Computed values

compound, case, theory, remark, shortest bond length Al-Cl [Å], longest bond length Al-Cl [Å], bond length Al-O (to the surface) [Å], height above the adsorbate-free surface's top heavy atom [Å]
a-SiO2 (4.1 Si-CH3/nm²), "Al atom (bonded to 3 Cl, and to O of the surface) of intact adsorbed AlCl3, coverage 0.69 per nm²", r2SCAN+rVV10, "one small patch, and a learned potential made the glass", 2.11, 2.12, 1.93, 0.4